Compound & Case & Method & Remark & ΔE, separated reactants → adsorbed products [eV] & Reaction energy between isolated reactants and isolated products [eV] & Desorption energy E$_{des}$ of the gas-phase product [eV] \\
\hline
hydroxylated ($\bar{1}$11) surface of monoclinic HfO$_{2}$ with terminal and bridging OH coverages of 2.3 and 2.3 nm⁻², respectively & reaction Mo(CO)6 → Mo(CO)5* + CO, 1.31 nm² cell & HSE06-D3(BJ)//r2SCAN+rVV10 & not checked against measurements & -0.73 & -0.13 & 0.61 \\